## VMoN2 (vanadium molybdenum nitride) (No. 164)
LDA results
remark: doubtful: it includes the strain energy of another functional's geometry
formation energy: -1.2 eV per atom

## molybdenum dioxide (MoO2), (100) surface slab, ≈9-Å-thick layer
LDA results
remark: doubtful
density of states within about 0.2 eV of the Fermi level: 0.679 states/eV per atom
largest spin moment on one atom: 0.827 μB